Calculated properties

According to DFT (r2SCAN), the complex formed by titanium replacing zirconium and fluorine in an interstitial position in m-zirconium(IV) oxide (charge -1) (remark: such values missed their lab check, which had only other elements) has an initial-state Zr 3d binding-energy shift from the perfect crystal (one atom 2.2 Å from the defect's centre) of 0.22 eV, an initial-state Zr 3d binding-energy shift from the perfect crystal (one atom 2.4 Å from the defect's centre) of 0.01 eV and an initial-state Zr 3d binding-energy shift from the perfect crystal (one atom 3.8 Å from the defect's centre) of -0.08 eV.